## AlMoGe (space group P3_212, trigonal), at the lattice parameters of MoSiGe
optB88-vdW results
density of states N(E) averaged over approximately E_F ± 0.2 eV: 0.601 states/eV per atom

## B3As2Sb (space group I-4m2, tetragonal), ε_biax = +1% in the (001) plane
hybrid DFT (HSE06) results
theoretical E_g^dir: 1.491 eV

## Mo2WTa3 (space group P4/mmm, tetragonal)
hybrid DFT (HSE06) results
density of states N(E) averaged over approximately E_F ± 0.2 eV: 0.608 states/eV per atom

## ScGdO2 (space group R-3m, rhombohedral), at 12 GPa
PBEsol+SOC results
theoretical band gap: 0.00 eV

## Sn2Mg (space group R-3m, rhombohedral)
DFT (PBEsol) results
Debye temperature from elastic wave velocities: 197.3 K

## Hf5Ta3V4 (space group I4mm)
DFT (r2SCAN) results
mean atomic volume: 18.2 Å³/atom

## SnAl2Se (space group I-42d, tetragonal), ε_biax = +3% in the (110) plane
DFT (PBEsol) results
mean atomic volume: 27.8 Å³/atom

## Li2Al2SSe3 (space group C2)
rVV10+U results
remark: without LO-TO splitting
top zone-centre optical mode: 396 cm^-1